Calculated properties

| crystal | symmetry | system | expt. | theory | remark | result |
|---|---|---|---|---|---|---|
| melt-quenched amorphous Ni₇₁Hf₁₅Al₁₄ | - | - | - | r²SCAN | a learned potential made the glass; the density missed its lab check | mean coordination by solid-angle shells 12.200; mean bond length by solid-angle shells 2.591 Å |
| Sr9In4N | I4/m | - | - | r²SCAN | - | absolute value of eQV_zz/h at the nitrogen nucleus 1.23 MHz; frequency of the uppermost N NQR line 0.924 MHz |
| C₆H₁₂MnO₁₄P₂ | P1̄ | - | - | r2SCAN + SOC | - | MAE density 0.0048 MJ/m³; MAE 0.0096 meV per magnetic atom |
| Cu₂Sr₃O₆ | I4/mmm | - | - | r²SCAN | - | Néel point 122 K; mean-field critical temperature 244 K; spin wave (SW) bandwidth W_SW 116 meV |
| niobium triiodide | C2/c | - | - | r2SCAN+rVV10 | - | conduction-band effective mass 9.10 m_0 |
| IrAg₃F₇ | Cm | - | - | r²SCAN | - | EFG V_zz (Ir) -38.3 ×10²¹ V/m²; asymmetry parameter of the electric field gradient at Ir 0.16; absolute value of eQV_zz/h at the iridium nucleus 755 MHz; frequency of the uppermost Ir NQR line 379 MHz |
| LaVO4 | P21/c | V on La's site | - | DD-RSH-CAM | - | (2+/0) thermodynamic transition level above the valence band edge 2.70 eV; (2+/0) thermodynamic transition level below the conduction band edge 3.99 eV |
| PtIrMoNb | Pmmm | 193Ir Mössbauer parameters | - | r²SCAN | - | ΔE_Q(Ir) -0.93 mm/s; EFG V_zz (Ir) -6.00 ×10²¹ V/m²; asymmetry parameter of the electric field gradient at Ir 0.20 |
| Sr2AlGeP | P21/m | Gd on Sr's site, site 2e at 0.23 0.25 0.96 | - | r2SCAN+rVV10 with HSE06 band edges | further charges may be stable; 4f levels left out | (+/0) thermodynamic transition level above the valence band edge 0.67 eV; donor ionization energy (+/0) 0.02 eV |
| InBi₃O₆ | R3̄ | interstitial Bi (Biᵢ), growth conditions giving the lowest defect formation energy | - | r2SCAN with HSE06 band edges | further charges may be stable | defect formation energy of the +2 charge state for E_F at the valence band edge -0.48 eV; defect formation energy of the +1 charge state for E_F at the valence band edge 1.34 eV |
| TiO₇I₂ | Cmc2₁ | - | - | r2SCAN+rVV10 and r2SCAN | - | conduction-band polaron mass 2.5 m_0 |
| Au₃LaCa | Cmcm | - | - | r²SCAN | - | asymmetry parameter of the electric field gradient at La 0.50 |
| chalcopyrite copper gallium telluride | I4̄2d | based on the r²SCAN-rVV10 crystal structure | band gap 1.23 eV (chalcopyrite) | G₀W₀@PBE | - | calculated minimum direct energy gap 1.24 eV |
| La3AsN | C2/m | - | - | r2SCAN+rVV10 | - | EFG V_zz (As) 4.78 ×10²¹ V/m²; asymmetry parameter of the electric field gradient at As 0.33; absolute value of eQV_zz/h at the arsenic nucleus 35.9 MHz; frequency of the uppermost As NQR line 18.3 MHz; EFG V_zz (N) 1.44 ×10²¹ V/m²; asymmetry parameter of the electric field gradient at N 0.76 |
| InAu₆O₈Cl | Fm3̄m | 197Au Mössbauer parameters | - | r²SCAN | - | ΔE_Q(Au) 1.58 mm/s; EFG V_zz (Au) 14.4 ×10²¹ V/m²; asymmetry parameter of the electric field gradient at Au 0.49 |
| Cu₃Rh₄Ni₂ | C2/m | - | - | r2SCAN + SOC | - | MAE density 0.13 MJ/m³; MAE 0.015 meV per magnetic atom |
| Ba₅Si₂Sb | I4/mcm | - | - | r²SCAN | - | volume per atom 39.0 Å³/atom |
| VAg₃Se₃S | R3m | - | - | HSE06 + SOC | The electrons are so heavy that they may hop rather than move in bands, which the calculation assumes | undoped thermopower S at 900 K with relaxation time inversely proportional to the DOS 841 μV K⁻¹ |
| AuY₃C | Pnma | 197Au Mössbauer parameters | - | r²SCAN | - | ΔE_Q(Au) -0.91 mm/s; EFG V_zz (Au) -7.99 ×10²¹ V/m²; asymmetry parameter of the electric field gradient at Au 0.68 |
| In₂HgCu₂S₅ | Cm | - | - | GW (G₀W₀@HSE06) | - | calculated minimum direct energy gap 0.97 eV |
| Na₂RbBO₃ | Pmmn | interstitial B (Bᵢ) | - | r2SCAN with HSE06 band edges | further charges may be stable | number of singly occupied orbitals in the +1 charge state 0.00 |
| CrRhPt2 | P4/mmm | - | - | r²SCAN | - | EFG V_zz (Pt) -4.50 ×10²¹ V/m²; asymmetry parameter of the electric field gradient at Pt 0.08 |
| Sc4CoPt2Zn | R-3m | - | - | r2SCAN + SOC | - | orbital contribution to the Co magnetic moment with spins oriented along [0.50 1 −0.15] 0.053 μB; orbital contribution to the Pt magnetic moment with spins oriented along [0.50 1 −0.15] 0.016 μB; orbital contribution to the Co magnetic moment with spins oriented along [0.50 1 0.21] 0.056 μB; orbital contribution to the Pt magnetic moment with spins oriented along [0.50 1 0.21] 0.001 μB |
| Mo2CrGe | P42/mmc | - | - | r²SCAN | - | Néel point 537 K |